DFT results

| crystal | system | functional | remark | Mo local moment for q = +1 (PAW sphere) [μB] |
|---|---|---|---|---|
| ZnSe | molybdenum in an interstitial position | DFT (r2SCAN) | the spin is unsure; a lower state may be missing | 0.82 |